Calculated properties

Within r²SCAN+rVV10 shifted to the HSE06 gap, C14H12N4O4 (P-1) is found to have a 589 nm refractive index along an indicatrix axis inclined at 38° to a of 1.52, a n(589 nm) at 56° from the b axis of 1.97 and a refractive index at 20° from [001] at a wavelength of 589 nm of 2.41.